crystal  case  theory  remark  result
2×1-reconstructed Si(100) slab with both atoms of every dimer singly H-terminated  surface Si atom (bonded to 3 Si, and to Cu of the adsorbate; 0.1 Å below the adsorbate-free surface's top heavy atom) beside the adsorbed product of the step Si-H* + Cu(hfac)2 → Si-Cu(hfac)* + Hhfac, coverage 0.85 × 10¹⁴ cm⁻²  HSE06 ΔSCF on r2SCAN+rVV10 geometries  its lab check passed, but had no case like this; the product may have lower forms  Si 2p3/2 core ionization energy (relative to the vacuum level of the surface with no adsorbate, calibrated using one experimental peak) 104.04 eV; XPS chemical shift of Si 2p3/2 from the substrate component 0.13 eV
clean p(2×2)-reconstructed Si0.5Ge0.5(100) surface with asymmetric dimers  surface Si atom (bonded to Si and 2 Ge, and to In of the adsorbate; 0.4 Å below the adsorbate-free surface's top heavy atom) beside reacted InMe3 (split into CH3In (on Ge and Si), CH3 (on Ge) and CH3 (on Si)), coverage 0.82 × 10¹⁴ cm⁻²  r2SCAN ΔSCF on r2SCAN+rVV10 geometries  its lab check passed, but had no case like this; one random arrangement of the alloy; other products may be lower  Si 2p3/2 core ionization energy (relative to the vacuum level of the surface with no adsorbate, calibrated using one experimental peak) 104.09 eV; XPS chemical shift of Si 2p3/2 from the substrate component -0.12 eV; Si 2p3/2 CLS in the initial-state approximation, relative to the substrate peak -0.03 eV; Si 2p3/2 XPS shift due to final-state effects, measured from the substrate's own peak -0.09 eV
α-cristobalite SiO2(101) with 4.9 Q³ silanols/nm²  Si atom (in ClH3NSi; bonded to H, N and Cl, and to O of the surface) of the adsorbed product of the step O-SiHCl2* + NH3 → O-SiHCl(NH2)* + HCl (earlier: SiHCl3 binds at O-H and loses Cl as HCl), coverage 0.61 × 10¹⁴ cm⁻²  HSE06 ΔSCF on r2SCAN+rVV10 geometries  its lab check passed, but had no case like this; the product may have lower forms  Si 2p3/2 core ionization energy (relative to the vacuum level of the surface with no adsorbate, calibrated using one experimental peak) 108.50 eV; XPS chemical shift of Si 2p3/2 from the substrate component -0.19 eV
bare β-Si3N4(0001)  surface Si atom (bonded to 3 N, and to O of the adsorbate; 0.3 Å below the adsorbate-free surface's top heavy atom; Si-N 1.69 to 1.72 Å, Si-adsorbate O 1.74 Å) beside reacted dicobalt hexacarbonyl tert-butylacetylene (split into C12H9Co2O6 (on N and Si) and H (on N)), coverage 0.67 per nm²  HSE06 ΔSCF on r2SCAN+rVV10 geometries  its lab check passed, but had no case like this; the surface is metastable, as it has a lower form; other products may be lower  Si 2p3/2 core ionization energy (relative to the vacuum level of the surface with no adsorbate, calibrated using one experimental peak) 107.79 eV; XPS chemical shift of Si 2p3/2 from the substrate component 0.97 eV